{"compound": "Na2AgCaBr5", "space_group": "Cmc21", "method": "HSE06", "calculated least direct gap [eV]": 4.10, "calculated band gap with spin-orbit coupling [eV]": 4.07}
{"compound": "K3Pm2TbTe6", "space_group": "C2/m", "method": "HSE06", "remark": "4f levels left out", "calculated least direct gap [eV]": 2.49, "calculated band gap with spin-orbit coupling [eV]": 1.58, "calculated least direct gap with spin-orbit coupling [eV]": 2.37}
{"compound": "RbAg2FeF8", "space_group": "P-1", "method": "HSE06", "calculated least direct gap [eV]": 2.90}
{"compound": "CsRbTe5", "space_group": "Cm", "method": "r2SCAN+rVV10", "calculated least direct gap [eV]": 0.83, "calculated band gap with spin-orbit coupling [eV]": 0.53}
{"compound": "Cu(HSeO3)2·2H2O", "space_group": "P21/c", "method": "r2SCAN+U+rVV10", "calculated least direct gap [eV]": 2.52}
{"compound": "palladium dioxide", "space_group": "R-3m", "method": "HSE06", "calculated least direct gap [eV]": 3.14, "calculated band gap with spin-orbit coupling [eV]": 2.74}
{"compound": "Rb3AgTe2", "space_group": "R-3c", "method": "HSE06", "calculated least direct gap [eV]": 2.84, "calculated band gap with spin-orbit coupling [eV]": 2.59, "calculated least direct gap with spin-orbit coupling [eV]": 2.64}
{"compound": "Rb2Y2Te3S", "space_group": "P3m1", "method": "HSE06", "calculated least direct gap [eV]": 2.70, "calculated band gap with spin-orbit coupling [eV]": 1.52, "calculated least direct gap with spin-orbit coupling [eV]": 2.38}
{"compound": "Al2S3", "space_group": "C2/m", "lab value": "Al2S3 (P61): band gap 4.1 eV", "method": "HSE06", "calculated least direct gap [eV]": 2.81, "calculated band gap with spin-orbit coupling [eV]": 2.49}
{"compound": "KSb2F7", "space_group": "P21/c", "method": "r2SCAN+rVV10", "calculated least direct gap [eV]": 4.66, "calculated band gap with spin-orbit coupling [eV]": 4.61}
{"compound": "Li2CeAs2", "space_group": "P-3m1", "method": "r²SCAN", "calculated least direct gap [eV]": 0.80}
{"compound": "Rb2Pb2Se2S", "space_group": "C2/m", "method": "HSE06", "calculated least direct gap [eV]": 1.83, "calculated band gap with spin-orbit coupling [eV]": 1.14, "calculated least direct gap with spin-orbit coupling [eV]": 1.45}
{"compound": "Rb2ZrMo3O12", "space_group": "C2/c", "method": "HSE06", "calculated least direct gap [eV]": 5.07, "calculated band gap with spin-orbit coupling [eV]": 5.06}
{"compound": "C8H18N2S", "space_group": "P-1", "method": "HSE06", "calculated least direct gap [eV]": 3.89, "calculated band gap with spin-orbit coupling [eV]": 3.89}
{"compound": "K2OsO2Br4", "space_group": "I4/mmm", "method": "HSE06", "calculated least direct gap [eV]": 2.94, "calculated band gap with spin-orbit coupling [eV]": 2.94, "calculated least direct gap with spin-orbit coupling [eV]": 2.94}
{"compound": "erbium(III) bromide", "space_group": "C2/m", "method": "HSE06", "remark": "4f levels left out", "calculated least direct gap [eV]": 4.96}
{"compound": "Ag2BAsS4", "space_group": "Pmn21", "method": "r²SCAN", "calculated least direct gap [eV]": 1.41}
{"compound": "Lu(SeO3)F", "space_group": "P21/c", "method": "HSE06", "calculated least direct gap [eV]": 6.05, "calculated band gap with spin-orbit coupling [eV]": 5.82}
{"compound": "CaHAsO4", "space_group": "P2/c", "method": "HSE06", "calculated least direct gap [eV]": 5.57, "calculated band gap with spin-orbit coupling [eV]": 5.57}
{"compound": "Sr3LaZnRuO8", "space_group": "Amm2", "method": "HSE06", "calculated least direct gap [eV]": 2.65}
{"compound": "NaNd(SO4)2", "space_group": "P-1", "method": "HSE06", "remark": "4f levels left out", "calculated least direct gap [eV]": 7.65}
{"compound": "AlSiP", "space_group": "P3m1", "method": "HSE06", "calculated least direct gap [eV]": 2.65, "calculated band gap with spin-orbit coupling [eV]": 1.63}
{"compound": "Cd4SiSe6", "space_group": "Cc", "lab value": "band gap 1.74 eV (single crystal, direct, photocurrent quantum yield spectra)", "method": "r2SCAN+rVV10", "calculated least direct gap [eV]": 1.31}
{"compound": "CrBr2Cl", "space_group": "C2/m", "method": "HSE06", "calculated least direct gap [eV]": 3.05}
{"compound": "La2AuInTe5", "space_group": "Cmc21", "method": "HSE06", "calculated least direct gap [eV]": 0.83, "calculated band gap with spin-orbit coupling [eV]": 0.60, "calculated least direct gap with spin-orbit coupling [eV]": 0.60}
{"compound": "LiLa2IrO6", "space_group": "P21/c", "method": "HSE06", "calculated least direct gap [eV]": 1.61}
{"compound": "C24H32CuN4O6", "space_group": "P-1", "method": "HSE06", "calculated least direct gap [eV]": 3.91}
{"compound": "CoTi3Sn2(PO4)6", "space_group": "P1", "method": "HSE06", "calculated least direct gap [eV]": 3.23, "calculated band gap with spin-orbit coupling [eV]": 3.22}
{"compound": "KNaSn2F6", "space_group": "R3", "method": "r²SCAN", "calculated least direct gap [eV]": 4.43, "calculated band gap with spin-orbit coupling [eV]": 4.39}
{"compound": "C8H9ClO2", "space_group": "Pnma", "method": "HSE06", "calculated least direct gap [eV]": 4.77, "calculated band gap with spin-orbit coupling [eV]": 4.62}
{"compound": "Cs2Rb3IO6", "space_group": "C2/m", "method": "HSE06", "calculated least direct gap [eV]": 3.39, "calculated band gap with spin-orbit coupling [eV]": 3.38, "calculated least direct gap with spin-orbit coupling [eV]": 3.39}
{"compound": "RbMgP", "space_group": "P4/nmm", "method": "HSE06", "calculated least direct gap [eV]": 2.47, "calculated band gap with spin-orbit coupling [eV]": 2.37}